Simulation summary

* FeNiO$_2$ [P2/m]: LDA magnetic moment 0.00 μB/atom
* Ti$_2$W$_2$AlC$_3$ [P3m1]: SCAN density of states within about 0.4 eV of the Fermi level 0.275 states/eV per atom
* WCrO$_6$ [P4/mmm], at 12 GPa: PBEsol volume 12.2 Å³/atom
* TlScTe$_2$ [R-3m]: PET-OMat-S (machine-learned potential) bulk modulus 33 GPa